Simulation summary

| Compound | Symmetry | Case | Theory | Remark | min. optical phonon freq. at Γ (imag. as negative) [cm⁻¹] |
|---|---|---|---|---|---|
| rocksalt SnP | Fm-3m, no. 225 | -4.5% uniaxial strain along [001] | DFT-PBEsol | - | 76.97 |
| γ-TiH | P4_2/mmc, no. 131 | +1.2% biaxial strain in the (001) plane | DFT-PBEsol | - | 194.8 |
| CdZnS2 | P-4m2 | - | DFT-r2SCAN | - | 70.06 |
| barium iron tantalum oxide Ba2FeTaO6 | P4/mmm, no. 123 | - | PET-OMat-S (machine-learned potential) | not the ground state | 59.56 |
| L10 NiZn | P4/mmm, no. 123 | +1% biaxial strain in the (001) plane | DFT-PBEsol | - | 245.7 |
| AlPO4 | I-4 | - | MACE-MPA-0 (machine-learned potential) | - | 106.5 |
| Ta2NbN3 | P-6 | - | PET-MAD-S 1.6 (machine-learned potential) | - | 164.2 |
| ZrPtS2Se2 | - | nanosheet, -0.75% biaxial strain in its plane | DFT-PBEsol | - | 80.45 |
| wurtzite InP | - | - | DFT-PBE | - | 51.66 |
| Mg2PBr | P3m1, no. 156 | - | PET-MAD-S 1.6 (machine-learned potential) | - | 79.09 |
| Zn4SnSiO8 | I-4, no. 82 | - | rigid-ion Morse (force field) | - | 95.28 |
| CdI2-type TiTe2 | - | on the lattice of ZrTe2 | DFT (LDA) | - | 96.80 |